First-principles data

| Formula | Space group | Case | Theory | Remark | Result | lab value |
|---|---|---|---|---|---|---|
| intermetallic CuCo3Au3In3 | P3m1, no. 156 | - | PBEsol | - | density of electronic states g(E) within roughly 0.2 eV on either side of the Fermi level 0.878 states/eV per atom; DOS spin polarization near E_F -47.21 %; largest single-site spin moment (m_max) 1.412 Bohr magnetons | - |
| intermetallic Fe2IrRh3Pt3 | Cm, no. 8 | - | HSE06 | not the ground state | calculated energy band gap 0.00 eV | - |
| W4Ir2PtAg | Pmm2 | -0.5% biaxial strain in the (001) plane | r2SCAN | - | density of electronic states g(E) within roughly 0.2 eV on either side of the Fermi level 0.498 states/eV per atom; strain energy per atom 1.560 meV/atom; average in-plane stress (σ_xx + σ_yy)/2 (tensile > 0) -3.246 GPa | - |
| Ni3In2Te2 | C2/m | - | vdW-DF-C09 | - | V/N 19.3 Å3/atom | - |
| ScBiO4 (scandium bismuth oxide) | Cmmm, no. 65 | pressurized to 6 GPa | HSE06 | - | V/N 12.3 Å3/atom | - |
| FeCoPt5 | R3m | +1% uniaxial strain along [0001] | EAM (force field) | - | V/N 13.9 Å3/atom | - |
| Sr2ZrPbO6 (strontium zirconium lead oxide) | I4/m, no. 87 | - | r2SCAN | - | calculated smallest valence-to-conduction band gap at the same k-point 2.926 eV | - |
| Mo2TiZr2N5 (molybdenum titanium zirconium nitride) | R3m, no. 160 | - | r2SCAN | - | density ρ 7.601 g cm⁻³; avg. NN distance r_NN 2.191 Å; lattice parameter a 3.141 Å; length of lattice vector c 37.76 Å; Mo-site bond length averaged over the 6 nearest neighbours 2.207 Å | - |
| intermetallic Ca4ZnSn2 | R-3m, no. 166 | - | r2SCAN | - | formation energy per atom -0.63 eV atom⁻¹ | - |
| Na3Mn2BiO6 | C2 | - | PBEsol | - | calculated smallest valence-to-conduction band gap at the same k-point 1.200 eV | - |
| intermetallic CoNi | Pm-3m, no. 221 | - | PBEsol | - | lattice parameter a 2.769 Å; density ρ 9.197 g cm⁻³; avg. NN distance r_NN 2.398 Å | - |
| intermetallic CoPd2PtNi4 | P4/mmm, no. 123 | - | LDA | - | lowest optical phonon frequency at Γ (imaginary shown as negative) 110.9 cm^-1 | - |
| KNaTa2O6 (potassium sodium tantalum oxide) | Amm2, no. 38 | biaxial ε_∥ = +3%, (100) plane | PBEsol | - | maximum first-shell bond length around potassium 3.030 Å; strain component in the direction normal to (100) -1.474 % | - |
| Mn2Ga3 | P-3m1 | no spin | r2SCAN | doubtful: it includes the strain energy of another functional's geometry | energy relative to the FM-initialized state 698.8 meV per Mn atom | - |
| ZnAc2O4 | I4/mmm | -0.5% biaxial strain in the (001) plane | HSE06+BSE | - | lowest direct exciton binding energy 0.364 eV; BSE refractive index at 589 nm 2.102 | - |
| intermetallic TiNb3Co7Al | R3m, no. 160 | - | r2SCAN | - | density of electronic states g(E) within roughly 0.4 eV on either side of the Fermi level 1.180 states/eV per atom; DOS spin polarization near E_F -4.61 %; largest single-site spin moment (m_max) 1.602 Bohr magnetons | - |
| BaSc2HfO6 | P4/mmm | - | MACE-MPA-0 (machine-learned potential) | - | V/N 13.3 Å3/atom | - |
| TlSe-type InGaSe2 | - | +1.6% [110] uniaxial strain | r2SCAN | doubtful: the gap is so narrow that the bands may be crossed or inverted | calculated energy band gap 0.03 eV | - |
| Cd2Zn4S5Te | P3, no. 143 | -4.5% biaxial (0001) strain at constant perpendicular cell length | HSE06 | - | calculated energy band gap 2.83 eV | - |
| ZnGeTe | P3m1 | on the lattice of HgGeTe | LDA | - | elastic stiffness constant C11 33.55 GPa; elastic stiffness constant C12 -4.40 GPa; elastic stiffness constant C13 -4.20 GPa; elastic stiffness constant C33 17.20 GPa; elastic stiffness constant C44 -20.22 GPa | - |
| intermetallic YRu3AlSn | P-6m2, no. 187 | - | PBEsol | - | formation energy per atom -0.22 eV atom⁻¹ | - |
| ZrTeHI | R3m | - | HLE17 | - | electron effective mass 0.92 mₑ | - |
| SrSnO3 | Imma | +3.6% uniaxial strain along [010] | DD-PBE0 | - | calculated energy band gap 3.73 eV | unstrained SrSnO3 (Pnma): band gap 4.0 eV (approximate value) |
| niobium monoselenide | P63/mmc, no. 194 | - | LDA | - | density of electronic states g(E) within roughly 0.2 eV on either side of the Fermi level 0.728 states/eV per atom; Fermi velocity averaged over the Fermi surface 5.012 10⁵ m/s | - |